La2RhPt3Pb4 (P-4m2, tetragonal) by r2SCAN -> crystal density 12.31 g/cc, ⟨dNN⟩ 2.867 Å, a 4.664 Å, lattice constant c 11.13 Å, average distance from the Pb site to the atoms in its nearest-neighbour shell 2.739 Å
In5Sb3S (P63/mcm, hexagonal) by r2SCAN -> crystal density 6.673 g/cc, ⟨dNN⟩ 2.973 Å, a 8.663 Å, lattice constant c 7.439 Å, average distance from the In site to the atoms in its nearest-neighbour shell 3.204 Å
Bi5As4Se (Immm) by r2SCAN -> crystal density 8.657 g/cc, ⟨dNN⟩ 2.938 Å, a 4.137 Å, unit cell dimension b 6.004 Å, lattice constant c 21.98 Å, mean distance d_avg of the 6 nearest atoms from the Se site 3.097 Å
Ti3Pt (Pm-3m, cubic) by PBEsol -> crystal density 8.950 g/cc, ⟨dNN⟩ 2.811 Å, a 3.976 Å, mean distance d_avg of the 12 nearest atoms from the Ti site 2.811 Å